Computed values

We ran rev-vdW-DF2 on surface decomposition of CH3CH2CH3* to CH3CH2CH2* + H* on the Al termination of Al3Ti(110) (remark: not checked against measurements) and found that its reaction energy for separately adsorbed reactants and products is 0.53 eV.

When the reaction Ru(cymene)(tmm)* → Ru(cymene)* + tmm* on Ru(0001) (cymene: p-cymene, tmm: trimethylenemethane) is calculated with rev-vdW-DF2 (remark: this method puts whole depositions too far uphill), the reaction energy for separately adsorbed reactants and products is -2.98 eV.

When the reaction CCHCHCCCHO* + O* → CCHCHCCCO* + OH* on Mo(111) is calculated with optB88-vdW//rev-vdW-DF2 (remark: not checked against measurements), the reaction energy for separately adsorbed reactants and products is 0.40 eV.

When the reaction OH* + Si(nBu)(OH)3 → C4H11O3Si* + H2O (Si(nBu)(OH)3 = butyltrihydroxysilane) on amorphous SiO2 film surface with an areal OH density of 4.1/nm² (1.45 nm² cell) is calculated with ωB97M-V//r2SCAN+rVV10 (remark: not checked against measurements; one patch of a glass that a learned potential made; the reference surface relaxed to a lower form; the slab has a lower form), the E(adsorbed products) − E(separated reactants) is -0.84 eV, the ΔE, separated reactants → separated products is -0.68 eV and the energy of desorption of the volatile product is 0.16 eV.

When the dissociation of adsorbed CH2NH into adsorbed CH2N and H on the Co/Si-terminated CoSi(100) surface is calculated with optB88-vdW//rev-vdW-DF2 (remark: not checked against measurements), the reaction energy for separately adsorbed reactants and products is 0.51 eV.

We ran RPBE//rev-vdW-DF2 on the reaction H2O* + Cl* → HCl* + OH* on Ru/Si-terminated CsCl-type RuSi(110) (remark: not checked against measurements) and found that its reaction energy for separately adsorbed reactants and products is 0.42 eV.

When the reaction [C2H3O2]* + Mo(cht)(CO)3 → [C2H3O2]Mo(cht)(CO)2* + CO (Mo(cht)(CO)3 = tricarbonyl(cycloheptatriene)molybdenum) at a full inhibitor layer of acetic acid (bound by AcOH → C2H3O2* + ½ H2; 7.4 per nm²), less one molecule per cell, on clean tungsten (110) surface (1.48 nm² cell) is calculated with r2SCAN+rVV10 (remark: not checked against measurements), the E(adsorbed products) − E(separated reactants) is 1.54 eV and the ΔE, separated reactants → separated products is 1.67 eV.

We ran RPBE//rev-vdW-DF2 on the CH2CHCHCH* + O* → CH2CHCHC* + OH* step on the (111) surface of Rh (remark: not checked against measurements) and found that its reaction energy for separately adsorbed reactants and products is 0.17 eV.

When the reaction Rh(CH3CH(CH2)CH3)Cl2* → Rh(CH3C(CH2)CH3)Cl2* + H* on Al/Rh-terminated RhAl(110) is calculated with RPBE//rev-vdW-DF2 (remark: this method puts whole depositions too far uphill), the reaction energy for separately adsorbed reactants and products is -0.10 eV.

When the elementary step TiCl2* + H* → TiCl* + HCl* on TiSi(210) with Si termination (b < c < a setting) is calculated with rev-vdW-DF2 (remark: this method puts whole depositions too far uphill), the reaction energy for separately adsorbed reactants and products is 2.37 eV.

When the reaction Al(N(CH3)2)Cl* → AlCl* + N(CH3)2* on Al-terminated Al3Ta(110) is calculated with optB88-vdW//rev-vdW-DF2 (remark: this method puts whole depositions too far uphill), the reaction energy for separately adsorbed reactants and products is 0.66 eV.

We ran rev-vdW-DF2//r2SCAN+rVV10 on the reaction [C4H10O3Si]H* + MoO2Cl2 → [C4H10O3Si]MoO2Cl* + HCl at a full inhibitor layer of butyltrihydroxysilane (bound by Si(nBu)(OH)3 + OH* → SiC4H11O3* + H2O; 3.6 per nm²), less one molecule per cell, on amorphous Al2O3 with 7.2 OH per nm² (1.11 nm² cell) (remark: not checked against measurements; one patch of a glass that a learned potential made; the reference layer relaxed to a lower form; the slab has a lower form) and found that its E(adsorbed products) − E(separated reactants) is -0.19 eV.

When H–Si bond scission of SiH* to H* + Si* over Cu(111) is calculated with optB88-vdW//rev-vdW-DF2 (remark: not checked against measurements), the reaction energy for separately adsorbed reactants and products is 0.23 eV.

We ran rev-vdW-DF2 on the reaction CH3CHCH2* → CH3CCH2* + H* on Al-terminated θ-CuAl2(001) (remark: not checked against measurements) and found that its reaction energy for separately adsorbed reactants and products is 0.14 eV.

We ran optB88-vdW//rev-vdW-DF2 on Ni(tmeda)Cl2 + AlI3 → Ni(tmeda)Cl + AlClI3 with each species adsorbed on Al/Ni-terminated NiAl(110) (tmeda: tetramethylethylenediamine) (remark: this method puts whole depositions too far uphill; an adsorbate has partly split) and found that its reaction energy for separately adsorbed reactants and products is -1.25 eV.

We ran rev-vdW-DF2 on the dissociation of CH2CHCHC* into CHCHCHC* and H* on Si-terminated hexagonal MoSi2(10-11) (remark: not checked against measurements) and found that its reaction energy for separately adsorbed reactants and products is -0.25 eV.

We ran r2SCAN+rVV10//rev-vdW-DF2 on Ir(CH2CHCH2)2(CH2CHCH)* dissociation into Ir(CH2CHCH2)2* and CH2CHCH* on Ir(211) (remark: this method puts whole depositions too far uphill) and found that its reaction energy for separately adsorbed reactants and products is -0.81 eV.

We ran optB88-vdW//rev-vdW-DF2 on the reaction Ta(NH3)Cp(CO)2* → Ta(NH3)Cp(CO)* + CO* on N-terminated ε-TaN(10-11) (remark: this method puts whole depositions too far uphill; a bond is so stretched that an adsorbate may be little more than its pieces; a pose with a barely broken bond is lower) and found that its reaction energy for separately adsorbed reactants and products is -0.27 eV.

When the reaction Sb (second layer) + Ge (top layer) → Sb (top layer) + Ge (second layer) (direct exchange between the top two layers; the two bonded atoms swap places directly, with no adatom or vacancy to help) on clean Ge(001)-(2×1) surface (2.56 nm² cell) is calculated with r2SCAN+rVV10 (remark: not checked against measurements; a bare dimer is flat rather than buckled in some state; the reference surface relaxed to a lower form), the reaction energy is -0.64 eV.

We ran r2SCAN+rVV10//rev-vdW-DF2 on the reaction NH2* + NH* → NH3* + N* on N/Ti-terminated TiN(100) (remark: not checked against measurements) and found that its reaction energy for separately adsorbed reactants and products is 0.97 eV.

When the reaction Ru(PhEt)(Et-chd) → Ru(PhEt)* + Et-chd (Ru(PhEt)(Et-chd) = (1-ethyl-1,4-cyclohexadiene)(ethylbenzene)ruthenium) on amorphous HfO2 film surface with an areal OH density of 6.7/nm² (1.19 nm² cell) is calculated with r2SCAN+rVV10 (remark: not checked against measurements; one patch of a glass that a learned potential made), the E(adsorbed products) − E(separated reactants) is 0.40 eV, the ΔE, separated reactants → separated products is 1.25 eV and the energy of desorption of the volatile product is 0.85 eV.

We ran rev-vdW-DF2//r2SCAN+rVV10 on the reaction H(g) + F* → HF(g) (abstraction by a radical) at a surface Si atom on F-passivated Si(111) (1.15 nm² cell) (remark: not checked against measurements) and found that its energy of reaction between isolated reactants and isolated products is -0.39 eV.

When CH3NH* dissociation into CH3N* and H* on the Si-terminated C49-TiSi2(021) surface (a < c < b) is calculated with r2SCAN+rVV10//rev-vdW-DF2 (remark: not checked against measurements), the reaction energy for separately adsorbed reactants and products is 0.12 eV.

We ran optB88-vdW//rev-vdW-DF2 on the decomposition CH3CCHCH* → CH2CCHCH* + H* over Si-terminated PtSi(011), indexed with b < a < c (remark: not checked against measurements) and found that its reaction energy for separately adsorbed reactants and products is -0.19 eV.